ScZrBi, (001) film, about 8 Å thick (on the ordered crystal's own axes), with Li for the outermost Sc; r²SCAN; work function φ: 3.9 eV
Mg5Zr4 (110) in I4/mmm, 13.9 Å film; GGA-PBEsol; work function φ: 3.8 eV
D019 Fe3Ge (10-11) in P63/mmc, 15.1 Å film; GGA-PBEsol; work function φ: 4.4 eV
NbPtSi (010) in Pnma, 3.8 Å film; r²SCAN; work function φ: 4.5 eV
YZrBi in I4/mmm, (100) surface, 6.4 Å film; HSE03+SOC; work function φ: 3.4 eV
Sc2RuCo (110) in P4/mmm, 11.1 Å film; optB86b-vdW; work function φ: 4.1 eV
Au2AgZn4 in R-3m, (10-11) surface, 7.4 Å film; HSEsol; work function φ: 4.3 eV
KBiS2 (10-10) in P-3m1, 3.5 Å film; TPSS (remark: doubtful); work function φ: 4.9 eV
YSc2Te4, (001) film, about 13 Å thick (on the ordered crystal's own axes); HSE12s; work function φ: 4.7 eV
TiTaFeCo (110) in F-43m, 8.4 Å film; r²SCAN+rVV10 (remark: doubtful); work function φ: 4.5 eV
rhombohedral V2O3 (10-11), 6.0 Å film; PBEsol+SOC; work function φ: 4.0 eV; vs expt.: V2O3 (R-3c): work function = 4.9 eV (photoemission spectroscopy)
TaVSi (001) in Pnma, 3.9 Å film; r²SCAN; work function φ: 4.6 eV
Ta2Nb2CN3 in P-3m1, (11-20) surface, 7.7 Å film; r²SCAN; work function φ: 4.0 eV
HfTi3Si4 (010) in Pmc21, 10.1 Å film; HSE; work function φ: 4.0 eV
Ca2Mg3Au2Ga (010) in Cm, 6.5 Å film; SOGGA; work function φ: 3.3 eV
MgScIrNi in F-43m, (110) surface, 11.0 Å film; GGA-PBEsol; work function φ: 4.0 eV
Cu5Zn2Al, slab model of the (100) surface, about 7 Å thick ({110} on the underlying tetragonal axes), with Sn for the outermost Al; GAM; work function φ: 4.2 eV
ScHf4Rh5 (110) in P4/mmm, 6.9 Å film; r²SCAN; work function φ: 4.1 eV
Sc2WBiO8 in Cmmm, (010) surface, 3.4 Å film; WC (remark: doubtful); work function φ: 5.7 eV
MgSc2Hf (110) in P4/mmm, 9.0 Å film; r²SCAN+SOC; work function φ: 3.4 eV
Fe3Al2Ge (10-10) in P63/mmc, 4.2 Å film; LDA; work function φ: 4.4 eV
SrMg2Ag, (001) film, about 13 Å thick, with Cd for the outermost Mg; PBEsol+D3(BJ); work function φ: 3.6 eV
Ca5Ag (110) in P4/mmm, 10.6 Å film; GGA-PBEsol; work function φ: 2.8 eV
Ta3Nb2VC6 in C2/m, (010) surface, 9.3 Å film; r²SCAN; work function φ: 3.7 eV
In3Ga2Sn2 in C2/m, (100) surface, 10.2 Å film; MS0; work function φ: 4.0 eV
MnPt2Sn4 (0001) in R-3m, 9.1 Å film; HSE; work function φ: 4.1 eV
IrGeP (010) in Pmn21, 10.8 Å film; r²SCAN (remark: doubtful); work function φ: 4.5 eV
Ag4Al5 in P-1, (100) surface, 8.1 Å film; MS-B86bl; work function φ: 4.0 eV
Ta2Au in Fmmm, (100) surface, 9.1 Å film; MS-PBEl; work function φ: 3.9 eV
CaPtP (11-20) in P63/mmc, 6.0 Å film; r²SCAN+SOC; work function φ: 3.9 eV
KTiS2 (11-20) in R3m, 5.3 Å film; TM; work function φ: 3.0 eV
Ba3SrCa2 (110) in P4/mmm, 13.2 Å film; r²SCAN; work function φ: 2.4 eV